r²SCAN gives Y₂Cu₃Zn [Cm, #8] an absorptive part of the interband relative permittivity at 0.5 eV of 87, an absorptive part of the interband relative permittivity at 0.75 eV of 69, an absorptive part of the interband relative permittivity at 1 eV of 46, an absorptive part of the interband relative permittivity at 1.25 eV of 32, an absorptive part of the interband relative permittivity at 1.5 eV of 22 and an absorptive part of the interband relative permittivity at 2 eV of 13.

r²SCAN predicts that Mg₁₄AlSi [P-6m2, #187] has an absorptive part of the interband relative permittivity at 0.5 eV of 178, an absorptive part of the interband relative permittivity at 0.75 eV of 105, an absorptive part of the interband relative permittivity at 1 eV of 77, an absorptive part of the interband relative permittivity at 1.25 eV of 53, an absorptive part of the interband relative permittivity at 1.5 eV of 38 and an absorptive part of the interband relative permittivity at 2 eV of 16.

r²SCAN predicts that PtCu₂Au₃ [C2/m, #12] has an absorptive part of the interband relative permittivity at 3 eV of 9.5 and an absorptive part of the interband relative permittivity at 5 eV of 5.5.

r²SCAN gives HfV₂H₄ [I4₁/a, #88] an absorptive part of the interband relative permittivity at 3 eV of 13 and an absorptive part of the interband relative permittivity at 5 eV of 6.0.

r²SCAN+rVV10 predicts that La₄Sb₂AsTe [P2/m, #10] has an absorptive part of the interband relative permittivity at 3 eV of 9.5 and an absorptive part of the interband relative permittivity at 5 eV of 8.5.

r²SCAN predicts that Bi₂MgO₅ [Cmcm, #63] has an absorptive part of the interband relative permittivity at 3 eV of 1.9 and an absorptive part of the interband relative permittivity at 5 eV of 2.2.

r²SCAN gives LiC₆ [P6/mmm, #191] an absorptive part of the interband relative permittivity at 0.5 eV of 4.9, an absorptive part of the interband relative permittivity at 0.75 eV of 1.2, an absorptive part of the interband relative permittivity at 1 eV of 0.49, an absorptive part of the interband relative permittivity at 1.25 eV of 0.23, an absorptive part of the interband relative permittivity at 1.5 eV of 0.12 and an absorptive part of the interband relative permittivity at 2 eV of 0.07.

r²SCAN predicts that HfZrNi₄Ga₂ [P-6m2, #187] has an absorptive part of the interband relative permittivity at 3 eV of 16 and an absorptive part of the interband relative permittivity at 5 eV of 9.9.

r²SCAN predicts that CaGa₂ [P6₃/mmc, #194] has an absorptive part of the interband relative permittivity at 0.5 eV of 6.8, an absorptive part of the interband relative permittivity at 0.75 eV of 4.0, an absorptive part of the interband relative permittivity at 1 eV of 3.9, an absorptive part of the interband relative permittivity at 1.25 eV of 17, an absorptive part of the interband relative permittivity at 1.5 eV of 27 and an absorptive part of the interband relative permittivity at 2 eV of 52.

r²SCAN gives Nb₈Mo [I4/mmm, #139] an absorptive part of the interband relative permittivity at 0.5 eV of 75, an absorptive part of the interband relative permittivity at 0.75 eV of 22, an absorptive part of the interband relative permittivity at 1 eV of 14, an absorptive part of the interband relative permittivity at 1.25 eV of 16, an absorptive part of the interband relative permittivity at 1.5 eV of 17 and an absorptive part of the interband relative permittivity at 2 eV of 22.

r²SCAN gives La₂Y₃Ru₂ [C2/m, #12] an absorptive part of the interband relative permittivity at 3 eV of 15 and an absorptive part of the interband relative permittivity at 5 eV of 5.6.

r²SCAN predicts that Mg2TiCo5B2 [P4/mbm] has an absorptive part of the interband relative permittivity at 3 eV of 14 and an absorptive part of the interband relative permittivity at 5 eV of 8.6.

r²SCAN predicts that Ta₃NbIn₂C₂ [P3m1, #156] has an absorptive part of the interband relative permittivity at 3 eV of 20 and an absorptive part of the interband relative permittivity at 5 eV of 11.

r²SCAN+rVV10 gives MgAuBi [F-43m, #216] an absorptive part of the interband relative permittivity at 3 eV of 26 and an absorptive part of the interband relative permittivity at 5 eV of 6.2.

r²SCAN gives LaScGa4 [P6/mmm] an absorptive part of the interband relative permittivity at 0.5 eV of 36, an absorptive part of the interband relative permittivity at 0.75 eV of 36, an absorptive part of the interband relative permittivity at 1 eV of 33, an absorptive part of the interband relative permittivity at 1.25 eV of 33, an absorptive part of the interband relative permittivity at 1.5 eV of 35 and an absorptive part of the interband relative permittivity at 2 eV of 20.

r²SCAN predicts that LaMg₂ [P6₃/mmc, #194] has an absorptive part of the interband relative permittivity at 3 eV of 6.8 and an absorptive part of the interband relative permittivity at 5 eV of 5.6.

r²SCAN gives Ca₃Pd₂Sb₃ [Cmcm, #63] an absorptive part of the interband relative permittivity at 3 eV of 12 and an absorptive part of the interband relative permittivity at 5 eV of 6.8.

r²SCAN predicts that Sc6OsTe2 [P-62m] has an absorptive part of the interband relative permittivity at 3 eV of 14 and an absorptive part of the interband relative permittivity at 5 eV of 8.1.

r²SCAN gives Y₄PtSn₈ [Pmm2, #25] an absorptive part of the interband relative permittivity at 0.5 eV of 78, an absorptive part of the interband relative permittivity at 0.75 eV of 46, an absorptive part of the interband relative permittivity at 1 eV of 31, an absorptive part of the interband relative permittivity at 1.25 eV of 27, an absorptive part of the interband relative permittivity at 1.5 eV of 23 and an absorptive part of the interband relative permittivity at 2 eV of 21.

r²SCAN+rVV10 gives CaSnSb₂ [I4/mcm, #140] an absorptive part of the interband relative permittivity at 0.5 eV of 4.8, an absorptive part of the interband relative permittivity at 0.75 eV of 4.6, an absorptive part of the interband relative permittivity at 1 eV of 10, an absorptive part of the interband relative permittivity at 1.25 eV of 17, an absorptive part of the interband relative permittivity at 1.5 eV of 20 and an absorptive part of the interband relative permittivity at 2 eV of 25.

r²SCAN gives Ba₂Pd₆AsP [R-3m, #166] an absorptive part of the interband relative permittivity at 0.5 eV of 41, an absorptive part of the interband relative permittivity at 0.75 eV of 28, an absorptive part of the interband relative permittivity at 1 eV of 14, an absorptive part of the interband relative permittivity at 1.25 eV of 12, an absorptive part of the interband relative permittivity at 1.5 eV of 12 and an absorptive part of the interband relative permittivity at 2 eV of 15.

r²SCAN predicts that Na₆CdGe₂ [C2/m, #12] has an absorptive part of the interband relative permittivity at 3 eV of 9.5 and an absorptive part of the interband relative permittivity at 5 eV of 3.3.

r²SCAN predicts that MgPdAu₂ [I-4m2, #119] has an absorptive part of the interband relative permittivity at 0.5 eV of 11, an absorptive part of the interband relative permittivity at 0.75 eV of 15, an absorptive part of the interband relative permittivity at 1 eV of 24, an absorptive part of the interband relative permittivity at 1.25 eV of 31, an absorptive part of the interband relative permittivity at 1.5 eV of 18 and an absorptive part of the interband relative permittivity at 2 eV of 13.

r²SCAN gives Y₂ZrAl [Imm2, #44] an absorptive part of the interband relative permittivity at 0.5 eV of 49, an absorptive part of the interband relative permittivity at 0.75 eV of 45, an absorptive part of the interband relative permittivity at 1 eV of 31, an absorptive part of the interband relative permittivity at 1.25 eV of 27, an absorptive part of the interband relative permittivity at 1.5 eV of 23 and an absorptive part of the interband relative permittivity at 2 eV of 21.

r²SCAN predicts that CaPt₃AuB [P6/mmm, #191] has an absorptive part of the interband relative permittivity at 0.5 eV of 22, an absorptive part of the interband relative permittivity at 0.75 eV of 29, an absorptive part of the interband relative permittivity at 1 eV of 33, an absorptive part of the interband relative permittivity at 1.25 eV of 38, an absorptive part of the interband relative permittivity at 1.5 eV of 30 and an absorptive part of the interband relative permittivity at 2 eV of 19.

r²SCAN gives Ni₃Rh₂Ga₈ [Cmmm, #65] an absorptive part of the interband relative permittivity at 3 eV of 11 and an absorptive part of the interband relative permittivity at 5 eV of 7.2.

r²SCAN gives CuZnSe2 [R3m] an absorptive part of the interband relative permittivity at 0.5 eV of 26, an absorptive part of the interband relative permittivity at 0.75 eV of 17, an absorptive part of the interband relative permittivity at 1 eV of 11, an absorptive part of the interband relative permittivity at 1.25 eV of 4.4, an absorptive part of the interband relative permittivity at 1.5 eV of 1.5 and an absorptive part of the interband relative permittivity at 2 eV of 0.63.

r²SCAN gives Au₃Sn₂Sb [C2/c, #15] an absorptive part of the interband relative permittivity at 3 eV of 9.7 and an absorptive part of the interband relative permittivity at 5 eV of 5.5.

r²SCAN predicts that Cr₄MnAl [P4/mmm, #123] has an absorptive part of the interband relative permittivity at 0.5 eV of 29, an absorptive part of the interband relative permittivity at 0.75 eV of 19, an absorptive part of the interband relative permittivity at 1 eV of 18, an absorptive part of the interband relative permittivity at 1.25 eV of 20, an absorptive part of the interband relative permittivity at 1.5 eV of 24 and an absorptive part of the interband relative permittivity at 2 eV of 19.

r²SCAN+rVV10 gives YSb₄Te₇ [P-3m1, #164] an absorptive part of the interband relative permittivity at 0.5 eV of 24, an absorptive part of the interband relative permittivity at 0.75 eV of 7.9, an absorptive part of the interband relative permittivity at 1 eV of 8.1, an absorptive part of the interband relative permittivity at 1.25 eV of 14, an absorptive part of the interband relative permittivity at 1.5 eV of 25 and an absorptive part of the interband relative permittivity at 2 eV of 35.

r²SCAN predicts that MoPt₅Zn₄ [P4/mmm, #123] has an absorptive part of the interband relative permittivity at 3 eV of 12 and an absorptive part of the interband relative permittivity at 5 eV of 8.2.

r²SCAN gives Ni₉IrGe₂ [P4/mmm, #123] an absorptive part of the interband relative permittivity at 0.5 eV of 97, an absorptive part of the interband relative permittivity at 0.75 eV of 62, an absorptive part of the interband relative permittivity at 1 eV of 61, an absorptive part of the interband relative permittivity at 1.25 eV of 54, an absorptive part of the interband relative permittivity at 1.5 eV of 42 and an absorptive part of the interband relative permittivity at 2 eV of 24.